First-principles data

Formula & Symmetry & Functional & Result \\
\hline
tetragonal TlIn & I4$_1$md & r2SCAN & E$_p$,mid/E$_p$,max of the three principal plasma energies 1; solar absorptance of a flat surface 16 %; visible light transmission (VLT) at 10 nm film thickness 16 %; plasmonic quality factor −ε$_1$/ε$_2$ at 633 nm 1.17; spectral reflectance at 633 nm 80 %; difference in %R between polarizations (λ = 633 nm) 3 points \\
Ba2LaAgTi4O12 & I4/mmm & HSE06 & net magnetic moment μ 0.0 μ_B/atom \\